Simulation summary

compound & space group & system & theory & remark & surface energy [J/m2] \\
\hline
In4GaAsSb4 & Imm2 & (010) surface, 9.0 Å film & DFT-PBEsol & - & 0.5 \\
Ni₆PdPt₂ (100) & P4₂/mnm & thickness t = 15.3 Å & PET-OMat-S (machine-learned potential) & - & 2.3 \\
Bi₂LaSb₂ (100) & Cmcm & thickness t = 6.7 Å & DFT-HSE06 & doubtful: it includes the strain energy of another functional's geometry & 0.4 \\
Ta3Ga2N & P4132 & (001) surface, 5.2 Å film & DFT-PBEsol & - & 2.5 \\
TiIn3 & I4/mmm & (100) surface, 8.3 Å film & r2SCAN+SOC & - & 1.1 \\
Al₅AuPtLa (100) & Imm2 & thickness t = 8.3 Å & PET-OMat-S (machine-learned potential) & - & 1.0 \\
Rh₃Y₂Si (101̄0) & P6₃/mmc & thickness t = 14.2 Å & DFT-PBEsol & - & 1.9 \\
VZr₂N₃ (010) & Immm & thickness t = 6.7 Å & DFT (LDA) & doubtful: it includes the strain energy of another functional's geometry & 1.7 \\